Compound & Space group & System & Method & Remark & E_surf [J m⁻²] \\
\hline
trigonal Al1 C2 Ta2 Zr3(11-20) slab & P3m1, trigonal & 6.3 Å film & PBEsol & - & 2.47 \\
monoclinic Al3 Ga1 N2 P2(010) slab & Cm, monoclinic & 3.5 Å film & MS-PBEl & doubtful: it includes the strain energy of another functional's geometry & 0.32 \\
TiGaAl & I41/amd & (001) surface, 12.0 Å film & LDA & - & 1.86 \\
monoclinic C6 Nb5 Ti1(010) slab & C2/m, monoclinic & 4.7 Å film & BEEF-vdW & doubtful: it includes the strain energy of another functional's geometry & 3.38 \\
hexagonal As1 Ga1 Hf4 N2(11-20) slab & P-6m2, hexagonal & 4.9 Å film & HSE06 & doubtful: it includes the strain energy of another functional's geometry & 1.79 \\
NbAu4 & I4/mmm & (101) surface, 8.6 Å film & PBEsol & - & 1.58 \\
orthorhombic Ge1 Ni3 Pd2 Si3(010) slab & Amm2, orthorhombic & 5.4 Å film & PBEsol & - & 1.90 \\
tetragonal Al1 Ba1 F1 Ge1(101) slab & P4/nmm, tetragonal & 11.6 Å film & r2SCAN & - & 0.70 \\
monoclinic Cu2 In1 S2 Se1(010) slab & Cc, monoclinic & 11.6 Å film & PBEsol & - & 0.56 \\
Zr2TiSi2 & P4/mbm & (100) surface, 3.4 Å film & HISS & doubtful: it includes the strain energy of another functional's geometry & 2.58 \\
cubic Al1 Cu1 Fe1 Ti1(110) slab & F-43m, cubic & 12.4 Å film & EAM (force field) & - & 1.45 \\
CdHg2SeTe2 & Imm2 & (100) surface, 11.3 Å film & r2SCAN & - & 0.21 \\
monoclinic Cu7 Pd3(100) slab & C2/m, monoclinic & 12.9 Å film & HISS & doubtful: it includes the strain energy of another functional's geometry & 1.52 \\
tetragonal Al1 Cu2 Ni1(100) slab & I-4m2, tetragonal & 3.6 Å film & r2SCAN & - & 1.90 \\
monoclinic Cd6 S1 Se4 Te1(100) slab & C2, monoclinic & 6.5 Å film & r²SCAN+SOC & doubtful: it includes the strain energy of another functional's geometry & 0.38 \\
MgRuNiGa & F-43m & (110) surface, 6.3 Å film & optB86b-vdW & doubtful: it includes the strain energy of another functional's geometry & 1.84 \\